When a Zn atom (bonded to 4 O; 2.31 Å from the defect) at an O vacancy holding one H (charge +1; as H on metal; the missing O was bonded to 4 Zn; nearest metals Zn at 1.9 Å, Zn at 2.0 Å, Zn at 2.2 Å, Zn at 2.3 Å and Zn at 2.7 Å) in amorphous In-Zn-O with In:Zn = 1:5 is calculated with r2SCAN meta-GGA (remark: not checked against measurements; a learned potential made the glass; without the cell's charged background, about 0.2 eV higher per unit of positive charge; with the core hole its sign may differ), the initial-state contribution to the Zn 1s binding energy shift from the average over Zn atoms in the defect-free film is 0.41 eV and the Zn 1s binding energy shift without final-state effects, relative to the same atom in the absence of the defect is 0.47 eV. We ran DFT (PBEsol) on Al solute at the coincidence interface between Ru(0001) and Ti(0001) (one solute per 1.01 nm² of interface, lattice-matched at 16:13 surface cells with a 13.9° twist, mismatch strain of 2.2% and 2.2% taken up by Ti) (remark: the same calculation in r2SCAN missed its lab check; an idealized interface, with no sites tried inside the Ti; the conductor would break within itself first) and found that its Rice-Wang strengthening energy per solute atom (positive = strengthening, negative = embrittling), solute remaining on the Ti surface is 0.95 eV. When Ti_Hf–N_i in baddeleyite-type HfO2 (total magnetization (μB): 0 for q = +1, 1 for q = 0, metastable minimum for q = +1) is calculated with HISS (remark: one charge is never the lowest (negative U); this method missed its lab check), the (+1/0) donor level above the valence band is 2.14 eV and the donor ionization energy (+1/0) is 4.44 eV. We ran RPBE//r²SCAN+rVV10 on the etch step XeF2(g) → F (on 1 C) + XeF (on 1 C) (XeF2 breaking its Xe-F bond) on bare C(100) (2×1) diamond surface with symmetric, unbuckled dimers (1.01 nm² supercell) (remark: not checked against measurements; its electronic state is in doubt; r2SCAN+rVV10's magnetism here may be an artefact) and found that its E_ads = E(surface + reactant) − E(surface) − E(reactant) is 0.21 eV and its product energy minus the sum of the isolated reactant energies is -1.61 eV. We ran r2SCAN meta-GGA on an O vacancy in amorphous Sn-Zn oxide (Sn:Zn = 2:1) (mean over sites, Fermi level at the conduction band minimum, against ½O2) (remark: a learned potential made the glass; not checked against measurements) and found that its formation energy in charge state +2 is 2.28 eV. We ran r²SCAN with a full core hole on an O atom (neighbours Ga at 1.84 Å (which has 4 O), Ga at 1.89 Å (5 O), Ga at 2.22 Å (5 O); 3.43 Å from the defect) at an O vacancy (charge 0; the missing O was bonded to 3 Ga; nearest metals Ga at 1.5 Å, Ga at 1.6 Å, Ga at 2.6 Å, Ga at 3.5 Å and Zn at 3.5 Å) in amorphous In-Ga-Zn oxide (In:Ga:Zn = 1:4:1) (remark: such values missed their lab check; a learned potential made the glass) and found that its O K-edge absorption onset shift relative to the same atom without the defect is -0.66 eV and its defect-induced shift of the same atom's O K-edge absorption centroid is -0.13 eV. We ran r2SCAN meta-GGA on a Ga atom (bonded to 5 O; to 4 O without the defect; 3.68 Å from the defect) at an O vacancy holding one H (charge -1; as H on metal; the missing O was bonded to 3 In and 1 Ga; nearest metals Ga at 1.9 Å, In at 2.4 Å, In at 2.6 Å, In at 2.7 Å and In at 3.1 Å) in amorphous In-Ga oxide (In:Ga = 1:1) (remark: such values missed their lab check; a learned potential made the glass; it may ionize in a larger cell; metals trap two of the electrons, and in HSE06 such forms are almost never as stable as charge +1; includes a lasting rearrangement of the glass; the sign means little, as η is near 1) and found that its nuclear quadrupole coupling constant C_Q of ⁷¹Ga is 18.3 MHz and its asymmetry parameter of the nuclear quadrupole interaction is 0.92. We ran PBEsol on r²SCAN geometries on an extra Ir atom in amorphous SiOₓ with x = 1.5 (mean over cells' lowest sites) (remark: not checked against measurements; the glass is a bond-switching model) and found that its (+1/0) donor level above the valence band is 0.89 eV and its acceptor ionization energy (0/−1) is 1.33 eV. We ran r2SCAN meta-GGA on Al_Si–V_N in sinoite (Si2N2O) (charge 0, C1 symmetry, atom: the defect's Al, with 1 O and 2 N as neighbours) and found that its on-site IFC along the stiffest principal axis (rest of the lattice fixed) is 41.3 eV/Å², its on-site force constant along the intermediate principal axis (all other atoms fixed) is 32.6 eV/Å² and its self-force constant along the softest principal axis with the rest of the lattice frozen is 4.36 eV/Å². We ran r²SCAN ΔSCF on an O atom (bonded to 1 Si at 1.61 Å and 1 Ti at 1.89 Å with an angle of 99°; bonded to the added Ti; 3.3 Å into the amorphous SiO2 from the electrode's outer plane) at Ti on Si's site (2.5 Å into the amorphous SiO2 from the electrode's outer plane) in a stack of sandwich of non-crystalline SiO2 between molybdenum (110) slabs enriched in oxygen by 1.8 atoms per nm² (remark: atoms' shifts narrowly missed their lab check; one small model of the interface; the stack has a lower, rebuilt form; includes a wider rearrangement of the stack; a final state screened by an electron from the metal, up to 1 eV under the poorly screened one) and found that its ΔBE (O 1s, same atom, with defect minus without) is -1.69 eV. We ran r2SCAN meta-GGA on Mg_Ga near the a-HfO2/a-InGaZnO4 interface (depth in a-InGaZnO4 = 3.1 Å, relative to interface 1) (remark: one site in one model; shallow levels aren't counted; includes a wider rearrangement of the stack) and found that its equilibrium charge state for E_F = E_VBM of a-InGaZnO4 is 1 e and its defect charge state with the Fermi level at the conduction band edge of amorphous InGaZnO4 is -1 e. When Ag_Zn–N_O in ZnO (charge 0, spin 1, about C1 symmetry, nucleus: Ag with 1 N at 2.02 Å and 3 O at 2.15 to 2.25 Å, part of the defect, 2.02 Å from the atom with the most spin) is calculated with PBEsol on HSE06 geometries (remark: the ground state is unsure), the atomic spin population (Voronoi partitioning) is 0.431 electrons. We ran r²SCAN-D4/SMD//B3LYP-D4 on the aqueous-phase oxidation of Si(GeH3)2(OH)-GeH3 (a model cluster for SiGe) with H2SO5 at the Si-Ge bond (3 extra explicit H2O, preassociated etchant at 1 mol/L, multistep oxidation) (remark: this method missed its lab check) and found that its relative Gibbs energy of the pre-reactive complex (25 °C, separated reactants as zero) is 14.0 kJ/mol, its ΔG(INT) vs. separated reactants (adduct, 25 °C) is 78.5 kJ/mol, its G(TS2) − G(separated reactants), Ge–O forms, Si–Ge breaks, O–O breaks, 2 H transfers, 25 °C is 48.3 kJ/mol and its ΔG(separated reactants → product complex) at 25 °C is -426.2 kJ/mol. We ran rev-vdW-DF2 on an ordered monolayer of C6H6O (R-OH → RO* + ½ H2, R = phenyl) on clean Ag(111) single-crystal surface (4.63 × 10¹⁴ molecules/cm², 2 per cell) (remark: this kind of calculation missed its lab check; such changes were mostly too negative) and found that its Φ_coated − Φ_uncoated is -0.16 eV. We ran PBEsol on HSE06 geometries on B_Al–C_N in AlN (charge 0, spin 1/2, about C1 symmetry, nucleus: Al with 3 N at 1.87 to 1.90 Å and 1 C at 2.00 Å, 2.0 Å from the atom with the most spin) and found that its quadrupole coupling constant C_Q(²⁷Al) is 4.19 MHz and its atomic spin population (Voronoi partitioning) is 0.012 electrons. When gaseous HfC10H27N3Si in the saturated vapor over solid Hf2(C6H15NSi)2(NMe2)4 (C6H15NSi has SMILES CC[Si]([N-2])(CC)CC) (molecular solid, P21/c, 2 f.u. per primitive cell, assumed isostructural with the titanium analogue) is calculated with r²SCAN+rVV10//rev-vdW-DF2 (remark: the same calculation in rev-vdW-DF2 missed its lab check on differences between like compounds; melting and decomposition are ignored), the amount fraction at the temperature at which the equilibrium vapour pressure is 1 Torr is 4e-26. We ran PBEsol on rescaled r²SCAN geometries on an unsupported 2.9-nm-thick nanosheet with (10-11) faces, made of Ti (P63/mmc, No. 194) (26-atomic-layer slab, Ti-terminated on both sides with an unrelaxed first interlayer spacing of 0.37 Å) (remark: functionals differ widely on its moments) and found that its Fermi-level DOS per atom is 1.16 states/(eV atom). We ran LC-ωPBE-D3(BJ)/SMD//B3LYP-D4 on the aqueous cleavage of the Si-O bond of Si(OH)3-OB(OH)2 (a cluster model of borosilicate glass) by H2PO4⁻ (3 further explicit waters, etchant at 1 mol/L, associative path) (remark: this method missed its lab check) and found that its relative Gibbs energy of the pre-reactive complex (25 °C, separated reactants as zero) is 1.7 kJ/mol, its ΔG‡(TS1) vs. separated reactants (Si–O formation, 25 °C) is 25.1 kJ/mol, its ΔG(INT) vs. separated reactants (adduct, 25 °C) is 19.8 kJ/mol, its ΔG_TS2 (Si-O breaking + H transfer, T = 25 °C, relative to the free reactants) is 49.4 kJ/mol and its ΔG(separated reactants → product complex) at 25 °C is 4.6 kJ/mol. We ran ωB97M-V//ωB97X-D3(BJ) on the complex of V(C2H5)Cl3 with Zn(C2H5)Cl formed when VCl4 and Zn(C2H5)2 exchange ligands in the gas phase (spin doublet) (remark: not checked against measurements) and found that its H(298 K) − ΣH(free reactants, 298 K) is -111.4 kJ/mol. We ran LAK on r²SCAN geometries on an O atom (bonded to 4 In; 2.75 Å from the defect) at an O vacancy (charge +2; the missing O was bonded to 2 In and 2 Zn; nearest metals Zn at 2.3 Å, Zn at 2.4 Å, In at 2.5 Å, In at 2.6 Å and Zn at 2.9 Å) in amorphous In-Zn-O with In:Zn = 1:3 (remark: such values missed their lab check; a learned potential made the glass) and found that its C_Q(¹⁷O) is 2.26 MHz. We ran TASK on an As vacancy near the interface of Al2O3 on cation-terminated In0.5Ga0.5As(001) (4.9 Å from interface 1 into the In0.5Ga0.5As, whose upper (001) face is cation-terminated and abuts Al2O3) (remark: one site in one model; a metastable level in HSE06; includes a wider rearrangement of the stack; the same calculation in HSE06 missed its lab check) and found that its Fermi level position above the In0.5Ga0.5As VBM where the stable charge state changes between +1 and 0 is 0.68 eV and its Fermi level position above the In0.5Ga0.5As VBM where the stable charge state changes between 0 and -1 is 0.45 eV. We ran HSE06 hybrid DFT on B_Si–Hf_Si in β-Si3N4 (charge 0, spin 1/2, about Cs symmetry, nucleus: Si with 4 N at 1.73 to 1.75 Å, 3.31 Å from the atom with the most spin, mean of 2 alike) (remark: the isotropic part lacks core polarization) and found that its ²⁹Si principal hyperfine coupling constant (smallest in magnitude) is 2.78 MHz, its intermediate-magnitude principal value of the ²⁹Si hyperfine tensor is 4.00 MHz and its largest-magnitude principal value of the ²⁹Si hyperfine tensor is 4.12 MHz. We ran PBE0-D3(BJ)/SMD//B3LYP-D4 on the cleavage of the Si-C bond of SiF3-CH2OH by water in aqueous solution, with SiF3-CH2OH as a cluster model of a low-k film as made or after a plasma (competing associative path, not the lowest found, 3 extra explicit waters, pure water) (remark: this method missed its lab check) and found that its overall free-energy barrier ΔG‡ (25 °C, largest climb from the reactants or any earlier minimum) is 127.9 kJ/mol. When an O atom (neighbours Ga at 1.86 Å (which has 4 O), In at 2.14 Å (6 O), In at 2.32 Å (6 O), In at 2.39 Å (6 O)) in amorphous In-Ga-O with In:Ga = 3:1 (defect-free quenched configuration #7, spectral broadening 1 eV, measured ZnO peak used as the energy calibration standard) is calculated with r²SCAN with a full core hole (remark: not checked against measurements; a learned potential made the glass), the X-ray absorption cross-section σ at O K-edge peak 1 of 2 is 1.36 Mb and the O K-edge XAS peak cross-section (peak 2 of 2) is 0.86 Mb. We ran r²SCAN+rVV10 on a B monomer on Al(110) (remark: not checked against measurements) and found that its energy of adsorption from the free atom (negative for stable adsorption) is -5.585 eV. We ran r²SCAN on r²SCAN+rVV10 geometries on the reaction Ge-Se + H2O → Ge-OH + H-Se of one molecule with one Ge-Se bond in amorphous GeSe (at one 2.47 Å bond picked as typical, with the attacked Ge bonded to 2 Se and 2 Ge, and the leaving Se to 3 Ge at angles of 111° and 116° to the bond) (remark: the same calculation in r2SCAN+rVV10 missed its lab check on reaction energies; a learned potential made the glass) and found that its overall reaction energy from the free gas molecule and guest-free glass to the product (negative if downhill) is 1.21 eV. When the reaction O-H* + SiCl4 → O-SiCl3* + HCl (first ligand exchange) on hydroxylated bixbyite In2O3(111), with 3.4 bridging OH per nm² (1.78 nm² surface cell) is calculated with r²SCAN+rVV10 (remark: this method missed its lab check on barriers; a barrierless path may exist; a higher saddle may lie on the way; the saddle covers only a later part of the step), the forward energy barrier from the beginning of the minimum-energy path is 0.06 eV, the E_TS relative to the separated reactants is -1.43 eV and the largest energy rise from any state to any later state along the reaction coordinate, including product desorption is 0.45 eV. When Cd-doped GaSb (F-43m, 2.7×10²⁰ cm⁻³, 1.56% of Ga sites substituted) (regular array of uncharged dopant atoms, r2SCAN+rVV10-optimized cell of the undoped host, spin-orbit effects omitted) is calculated with r2SCAN meta-GGA (remark: the same calculation in HSE06 missed its lab check), the doping-induced increase in optical bandgap is 0.277 eV, the hole optical mass is 0.312 m_0 and the bare free-carrier plasmon energy is 1.10 eV. We ran r2SCAN meta-GGA on an O atom (bonded to 3 In and 1 Zn; 3.87 Å from the defect) at an O vacancy holding one H (charge +1; as H on metal; the missing O was bonded to 1 In and 2 Zn; nearest metals Zn at 1.9 Å, Zn at 2.0 Å, In at 2.1 Å, In at 3.3 Å and Ga at 3.4 Å) in amorphous oxide with a metal composition of In:Ga:Zn = 3:1:2 (remark: not checked against measurements; a learned potential made the glass; without the cell's charged background, about 0.2 eV higher per unit of positive charge; with the core hole its sign may differ) and found that its initial-state contribution to the O 1s binding energy shift from the average over O atoms in the defect-free film is -0.36 eV and its O 1s binding energy shift without final-state effects, relative to the same atom in the absence of the defect is 0.03 eV. When the reaction of adsorbed Al(CH3)2 with adsorbed ZrI4 to adsorbed Al(CH3)2I and adsorbed ZrI3 on Al-terminated D0₂₃-ZrAl3(110) is calculated with RPBE//rev-vdW-DF2 (remark: close to its periodic image, so may depend on the cell's size; only an estimate, as no saddle converged), the activation barrier with respect to the separately adsorbed reactants is 0.82 eV. We ran r2SCAN meta-GGA on an In atom (bonded to 6 O; to 5 O without the defect; 3.92 Å from the defect) at an O vacancy holding one H (charge -1; as H on metal; the missing O was bonded to 1 In, 2 Ga and 1 Zn; nearest metals Ga at 1.6 Å, Ga at 1.8 Å, Zn at 2.5 Å, In at 2.8 Å and Ga at 3.3 Å) in amorphous In-Ga-Zn oxide (In:Ga:Zn = 2:3:1) (remark: such values missed their lab check, which had only other elements; a learned potential made the glass; metals trap two of the electrons, and in HSE06 such forms are almost never as stable as charge +1) and found that its ¹¹⁵In NMR quadrupolar coupling parameter C_Q is -199 MHz and its asymmetry parameter of the nuclear quadrupole interaction is 0.63. We ran HSE06 on r²SCAN geometries on a Ga atom (bonded to 4 O; 3.75 Å from the defect) at an O vacancy holding one H (charge -1; as H on metal; the missing O was bonded to 2 In and 2 Zn; nearest metals In at 1.4 Å, In at 2.3 Å, Zn at 2.4 Å, Zn at 3.1 Å and Zn at 3.1 Å) in amorphous oxide with a metal composition of In:Ga:Zn = 2:1:3 (remark: such values missed their lab check; a learned potential made the glass; it may ionize in a larger cell; metals trap two of the electrons, and in HSE06 such forms are almost never as stable as charge +1; the sign means little, as η is near 1) and found that its nuclear quadrupole coupling constant C_Q of ⁷¹Ga is -9.0 MHz.